First-principles data

first transition state in aqueous cleavage of the Si-C bond of Si(OH)₃-CH₃ (cluster model of a low-k organosilicate) by OH⁻, 2 further explicit waters, etchant at 1 mol/L, associative path; at this point: Si-O forms by B3LYP-D4/C-PCM → distance between the central Si and the leaving C 1.865 Å, imag. freq. (abs. value) 186 cm^-1, d(Si–O) of the forming bond 2.323 Å, attack angle relative to the bond to the leaving group 84 deg